Simulation summary

Q: What does DFT-r2SCAN give for CeReB₄ (Pbam)?
A: The formation energy per atom is -0.61 eV atom⁻¹.